Simulation summary

Si<sub>0.5</sub>Ge<sub>0.5</sub>(100)-(2×1) surface, each dimer atom capped by one H, etch step (*Ge)2(*GeH)SiH + H2O(g) → (*Ge)2SiH(OH) + *GeH2 (H2O breaking the Si-Ge dimer bond), at a site where one Si atom starts bonded to H at 1.49, Ge at 2.38, Ge at 2.39, Ge at 2.44 Å, 1.22 nm² cell by HSE06-D3(BJ)//r2SCAN+rVV10 (remark: not checked against measurements; one random arrangement of the alloy) => adsorption energy of the reactant in the initial state, negative when bound -0.16 eV, reaction energy ΔE<sub>r</sub> from the isolated reactants to the product -0.59 eV, reaction energy ΔE = E(product) − E(separated reactants), most favorable site found -0.65 eV
α-cristobalite SiO<sub>2</sub>(101) at a single-silanol coverage of 4.9 groups/nm², etch step (*CH2)SiF2(CH3) + HF(g) → *CH3 + SiF3(CH3)(g) (HF breaking the last Si-C back bond), 1.63 nm² cell by rev-vdW-DF2//r2SCAN+rVV10 (remark: not checked against measurements) => energy of adsorption before reaction (negative = favourable) -0.56 eV, reaction energy from separated reactants to separated products -1.10 eV, E(adsorbed products) − E(separated reactants) -1.44 eV, desorption energy E<sub>des</sub> of the volatile product 0.33 eV
amorphous Si<sub>3</sub>N<sub>4</sub> functionalized with NH<sub>2</sub> (4.3/nm²) and NH (4.3/nm²), etch step (*N)2(*NH)SiF + H2O(g) → (*N)(*NH)SiF(OH) + *NH (H2O breaking the Si-N back bond (to *N)), at the Si that starts bonded to F at 1.61, N at 1.70, N at 1.78 and N at 1.82 Å, whose 1.82 Å bond breaks, 1.16 nm² cell by r2SCAN+rVV10 (remark: not checked against measurements; one patch of a glass that a learned potential made; one site of one small amorphous model; the surface is metastable, as it has a lower form) => energy of adsorption before reaction (negative = favourable) -0.74 eV
4H-polytype SiC(0001) otherwise covered by H, reaction H2(g) + Cl* → H* + HCl(g) (exchange with a surface group; the two bonds swap partners) at a surface Si atom, a neighbouring Si bears H, 0.98 nm² cell by ωB97M-V//r2SCAN+rVV10 with a CCSD(T) cluster correction (remark: not checked against measurements) => ΔE<sub>ads</sub> before reaction (negative if bound) -0.04 eV, reaction energy from separated reactants to separated products 0.98 eV, reaction energy to the adsorbed product state, referenced to the separated reactants, before desorption 0.86 eV, desorption energy E<sub>des</sub> (gaseous product) 0.12 eV
H-covered Si(110), reaction SnH4(g) + H* → SnH3* + H2(g) (exchange with a surface group; the molecule's Sn atom gives one of its own H atoms to the leaving group, and takes the surface's) at a surface Si atom, 1.25 nm² cell by r2SCAN+rVV10 (remark: not checked against measurements) => ΔE<sub>ads</sub> before reaction (negative if bound) -0.17 eV, reaction energy from separated reactants to separated products -0.42 eV, reaction energy to the adsorbed product state, referenced to the separated reactants, before desorption -0.45 eV, desorption energy E<sub>des</sub> (gaseous product) 0.03 eV
H/Ge(001)-(2×1), H-covered everywhere but the reaction site, reaction Ga(CH3)3(g) → Ga(CH3)2* + CH3* (dissociative adsorption) at the two atoms of one dimer (bare Ge and bare Ge), 2.56 nm² cell by HSE06-D3(BJ)//r2SCAN+rVV10 (remark: not checked against measurements) => ΔE<sub>ads</sub> before reaction (negative if bound) -0.82 eV, overall reaction energy, from the separated reactants to the product -2.34 eV
amorphous HfO<sub>2</sub> with 6.7×10¹⁴ F atoms/cm², etch step *HfF4 + HF(g) → *HfF4-F + H (on 1 O) (HF splitting its H-F bond), at a site where one Hf atom starts bonded to O at 1.96, O at 2.03, O at 2.03, F at 2.16, F at 2.18, F at 2.25, F at 2.43 Å, 1.19 nm² cell by rev-vdW-DF2//r2SCAN+rVV10 (remark: not checked against measurements; one patch of a glass that a learned potential made; one site of one small amorphous model; the surface is metastable, as it has a lower form) => adsorption energy of the reactant in the initial state, negative when bound -0.98 eV
bare AlN(10-10), etch step PF3(g) → F (on 1 Al) + PF2 (on 1 Al and 1 N) (PF3 breaking its P-F bond), 0.93 nm² cell by HSE06-D3(BJ)//r2SCAN+rVV10 (remark: not checked against measurements) => energy of adsorption before reaction (negative = favourable) -0.98 eV, energy of the product state with respect to the non-interacting reactants -3.65 eV